{"compound": "orthorhombic Hf₂Ti₂CN₃", "space_group": "Pmm2, No. 25", "system": "neutral Hf monovacancy (V_Hf) (site 1 of 2), pure-element reservoirs, 32-atom supercell", "method": "DFT (PBE)", "defect formation enthalpy ΔH_f [eV]": 4.43}
{"compound": "ScAlN2", "space_group": "P-6m2", "system": "neutral Sc vacancy, 48-atom cell, from the pure elements", "method": "PET-OMat-S (machine-learned potential)", "defect formation enthalpy ΔH_f [eV]": 8.62}
{"compound": "rhombohedral NaBiH₆", "space_group": "R-3, No. 148", "system": "neutral Bi on the Na site (Bi_Na), 32-atom supercell at -1.5% equibiaxial strain parallel to (0001), pure elements as reservoirs", "method": "PBE+D3(BJ)", "remark": "doubtful: it includes the strain energy of another functional's geometry", "defect formation enthalpy ΔH_f [eV]": 0.57}
{"compound": "rhombohedral Zr₃NbC₄", "space_group": "R-3m, No. 166", "system": "neutral native C interstitial (Cᵢ), pure-element reservoirs, 32-atom supercell", "method": "DFT (PBE)", "remark": "doubtful: it includes the strain energy of another functional's geometry", "defect formation enthalpy ΔH_f [eV]": 4.15}
{"compound": "tetragonal K₃Ta₂NbO₉", "space_group": "P4/mmm, No. 123", "system": "neutral K monovacancy (V_K) (site 2 of 2), pure-element reservoirs, 30-atom supercell", "method": "DFT (PBE)", "remark": "doubtful: it includes the strain energy of another functional's geometry", "defect formation enthalpy ΔH_f [eV]": 3.97}
{"compound": "monoclinic zinc monosulfide", "space_group": "Cm, No. 8", "system": "neutral S on the Zn site (S_Zn) (site 5 of 5), 30-atom cell, Zn-rich growth conditions", "method": "DFT (PBEsol)", "defect formation enthalpy ΔH_f [eV]": 5.43}
{"compound": "monoclinic SnGeSiN₄", "space_group": "Pm, No. 6", "system": "neutral Ge on the Sn site (Ge_Sn) (site 1 of 2), pure-element reservoirs, 28-atom supercell", "method": "PET-MAD-S 1.6+D3(BJ) (machine-learned potential)", "defect formation enthalpy ΔH_f [eV]": -1.65}
{"compound": "monoclinic ordered TaMoAs₀.₅P₁.₅", "space_group": "Cm, No. 8", "system": "neutral Mo monovacancy (V_Mo) (site 1 of 2), pure-element reservoirs, 24-atom supercell", "method": "PET-OMAD-S (machine-learned potential)", "defect formation enthalpy ΔH_f [eV]": 2.06}
{"compound": "tetragonal HfGeSi₄N₈", "space_group": "I-4, No. 82", "system": "neutral H interstitial (Hᵢ), pure-element reservoirs, 28-atom supercell", "method": "PET-OMat-S (machine-learned potential)", "defect formation enthalpy ΔH_f [eV]": 0.62}
{"compound": "GaAlN2", "space_group": "P3m1", "system": "neutral N vacancy (next to 1 Al and 3 Ga), 36-atom cell, from the pure elements", "method": "DFT-LDA", "remark": "doubtful: it includes the strain energy of another functional's geometry", "defect formation enthalpy ΔH_f [eV]": 4.56}
{"compound": "Sn4S7Se", "space_group": "P1", "system": "neutral S vacancy (site 3 of 7), 24-atom cell, from the pure elements", "method": "rev-vdW-DF2", "defect formation enthalpy ΔH_f [eV]": 1.63}
{"compound": "tetragonal ordered ZnS₀.₅Se₀.₅", "space_group": "P-4m2, No. 115", "system": "neutral Zn on the Se site (Zn_Se), pure-element reservoirs, 32-atom supercell", "method": "r2SCAN meta-GGA", "defect formation enthalpy ΔH_f [eV]": 4.06}
{"compound": "Ti2TaNbB8", "space_group": "Pmmm", "system": "neutral B vacancy (site 2 of 2), 24-atom cell, from the pure elements", "method": "PET-OMAD-S (machine-learned potential)", "defect formation enthalpy ΔH_f [eV]": 1.74}
{"compound": "cubic Li₂NiIn", "space_group": "F-43m, No. 216", "system": "neutral Ni monovacancy (V_Ni), pure-element reservoirs, 32-atom supercell", "method": "r2SCAN meta-GGA", "remark": "doubtful: it includes the strain energy of another functional's geometry", "defect formation enthalpy ΔH_f [eV]": 0.46}
{"compound": "trigonal aluminium antimonide", "space_group": "P3m1, No. 156", "system": "neutral Sb monovacancy (V_Sb), in-plane strain: -0.75% biaxial, plane: (0001), cell size: 36 atoms, μ_Al at the Al-rich limit", "method": "DFT-LDA", "remark": "doubtful: it includes the strain energy of another functional's geometry", "defect formation enthalpy ΔH_f [eV]": 3.28}
{"compound": "trigonal TaMoSSe₃", "space_group": "P3m1, No. 156", "system": "neutral Se on the S site (Se_S), pure-element reservoirs, 24-atom supercell", "method": "PBE+D3(BJ)", "defect formation enthalpy ΔH_f [eV]": 0.58}
{"compound": "tetragonal tetrapalladium sulfide", "space_group": "P-42₁c, No. 114", "system": "neutral S monovacancy (V_S), 40-atom cell, Pd-rich growth conditions", "method": "PET-OMAD-S (machine-learned potential)", "defect formation enthalpy ΔH_f [eV]": 1.24}
{"compound": "monoclinic Al₅InN₆", "space_group": "P2/m, No. 10", "system": "neutral N monovacancy (V_N) (site 3 of 4), pure-element reservoirs, 24-atom supercell", "method": "DFT-LDA", "remark": "doubtful: it includes the strain energy of another functional's geometry", "defect formation enthalpy ΔH_f [eV]": 4.54}
{"compound": "tetragonal SrAgNiAs₂", "space_group": "I-4m2, No. 119", "system": "neutral Ag monovacancy (V_Ag), 25-atom supercell at +2% equibiaxial strain parallel to (001), pure elements as reservoirs", "method": "PET-OMat-S (machine-learned potential)", "defect formation enthalpy ΔH_f [eV]": -0.52}
{"compound": "monoclinic ordered WS₁.₂Se₀.₈", "space_group": "Cm, No. 8", "system": "neutral native Se interstitial (Seᵢ), pure-element reservoirs, 30-atom supercell", "method": "PET-OMat-S+D3(BJ) (machine-learned potential)", "defect formation enthalpy ΔH_f [eV]": 3.66}
{"compound": "trigonal SnGe₄C", "space_group": "P3m1, No. 156", "system": "neutral C monovacancy (V_C), pure-element reservoirs, 24-atom supercell", "method": "PET-OMat-S (machine-learned potential)", "defect formation enthalpy ΔH_f [eV]": -2.37}
{"compound": "lacunar spinel GaNb₄Se₈", "system": "neutral Ga on the Nb site (Ga_Nb), pure-element reservoirs, 26-atom supercell", "method": "DFT (PBE)", "defect formation enthalpy ΔH_f [eV]": 1.43}
{"compound": "alpha-plumbic oxide", "space_group": "Pbcn, No. 60", "system": "neutral Pb monovacancy (V_Pb), 24-atom cell, Pb-rich growth conditions", "method": "DFT-LDA", "remark": "doubtful: it includes the strain energy of another functional's geometry", "defect formation enthalpy ΔH_f [eV]": 10.02}
{"compound": "orthorhombic RhIrO₄", "space_group": "Cmmm, No. 65", "system": "neutral N interstitial (Nᵢ), pure-element reservoirs, 24-atom supercell", "method": "SevenNet-0 (machine-learned potential)", "defect formation enthalpy ΔH_f [eV]": 3.47}